dissociation of adsorbed CH2CCCCH2 to adsorbed CH2CC and CH2C on ScSi(010); non-spin-polarized r²SCAN+rVV10//rev-vdW-DF2 in VASP (remark: the same calculation in rev-vdW-DF2 missed its lab check; these minima needn't be the lowest); ΔE‡_fwd relative to the local minimum adjoining the TS on the reactant side 1.175 eV; reverse reaction barrier, E_b,rev, from the minimum reached by downhill relaxation from the TS to the product side 0.742 eV
the reaction AlH2Cl* → AlHCl* + H* on η2-CuAl(001); non-spin-polarized r²SCAN+rVV10//rev-vdW-DF2 in VASP (remark: the same calculation in rev-vdW-DF2 missed its lab check; these minima needn't be the lowest); ΔE‡_fwd relative to the local minimum adjoining the TS on the reactant side 0.196 eV; reverse reaction barrier, E_b,rev, from the minimum reached by downhill relaxation from the TS to the product side 0.088 eV
reaction AlH2* → AlH* + H* on Ni2Al3(10-11); non-spin-polarized r²SCAN+rVV10//rev-vdW-DF2 in VASP (remark: the same calculation in rev-vdW-DF2 missed its lab check; these minima needn't be the lowest); ΔE‡_fwd relative to the local minimum adjoining the TS on the reactant side 0.268 eV; reverse reaction barrier, E_b,rev, from the minimum reached by downhill relaxation from the TS to the product side 0.235 eV
reaction Ta(CO)* → Ta* + CO* on ε-TaN(10-11); non-spin-polarized r²SCAN+rVV10//rev-vdW-DF2 in VASP (remark: the same calculation in rev-vdW-DF2 missed its lab check; these minima needn't be the lowest); ΔE‡_fwd relative to the local minimum adjoining the TS on the reactant side 0.998 eV; reverse reaction barrier, E_b,rev, from the minimum reached by downhill relaxation from the TS to the product side 0.307 eV
decomposition step of surface-bound cyclic C(CH2CO)CHCHCHCH to cyclic C(CH2C)CHCHCHCH plus adsorbed O on Ir(100); non-spin-polarized r²SCAN+rVV10//rev-vdW-DF2 in VASP (remark: the same calculation in rev-vdW-DF2 missed its lab check; these minima needn't be the lowest); ΔE‡_fwd relative to the local minimum adjoining the TS on the reactant side 0.883 eV; reverse reaction barrier, E_b,rev, from the minimum reached by downhill relaxation from the TS to the product side 0.357 eV